HSE06 gives Ge at the Si position in YPt$_{2}$Si (yttrium platinum silicide) in Pnma (substituted fraction x = 1/8) a substitution energy E$_{sub}$ of 0.5 eV.

PBEsol predicts that Nb at the Hf position in HfPtSi (hafnium platinum silicide) in Pnma (substituted fraction x = 1/8) has a substitution energy E$_{sub}$ of 0.9 eV.